Q: What does rev-vdW-DF2 give for solid-phase C18H40Cl2N2Si4 (molecular crystal, space group P21/c, 2 formula units per primitive cell) (remark: this method missed its lab check on differences between like compounds; this functional's sublimation energies depend on the pseudopotentials)?
A: The static-lattice sublimation energy is 137.6 kJ mol⁻¹, the approximate solid-to-gas enthalpy change at 298 K (static energy change − 2RT) is 132.7 kJ mol⁻¹, the rigid-molecule static sublimation energy (in-crystal molecular geometry) is 145.9 kJ mol⁻¹ and the energy change on relaxing an isolated molecule from its crystal geometry is -8.3 kJ mol⁻¹.